First-principles data

PET-OMAD-S (machine-learned potential) run on wurtzite CdS [#186], -0.5% uniaxial strain along [1-100] finished: energy relative to the unstrained cell = 0.093 meV/atom, uniaxial stress, positive in tension = -0.234 GPa
PET-OMAD-S (machine-learned potential) run on Pd5ZnSb [#123] finished: bulk modulus = 158 GPa
SCAN run on Cd3SbBr3 [#221] finished: density of states within about 0.2 eV of the Fermi level = 0.138 states/eV per atom
DFT-r2SCAN run on SrWF6 [R-3m] (remark: without LO-TO splitting) finished: highest zone-center phonon frequency = 643 cm⁻¹
TPSSh run on MnBr2 [#12] finished: largest spin moment on one atom = 4.518 μB [lab value: MnBr2 (CdI2 type, P-3m1): ordered moment = 5 μB (for Mn)]
DFT-r2SCAN run on Mn4Pt2LiCu [#21] finished: density of states within about 0.2 eV of the Fermi level = 0.417 states/eV per atom, largest spin moment on one atom = 4.052 μB
r²SCAN0 run on Mg3Hg3Se4Te2 [#156] finished: volume = 29 Å³ per atom
r²SCAN+rVV10 run on PtCoNi14 [#38] finished: net magnetic moment = 0.8 μB per atom